* interstitial O in a stack of amorphous HfO2 between TiN(111) electrodes with 5.2 more O per nm², 2.5 Å inside the electrode from interface 1, 8.6×10¹³ per cm²: LAK (remark: one site in one model; only metastable here) Bader charge of the O atom -1.23 e